compound; symmetry; theory; nearest-neighbour Sc–S distance [Å]; nearest-neighbour Ba–S distance [Å]
orthorhombic BaS6Sc4; No. 63; DFT-r2SCAN; 2.51; 3.05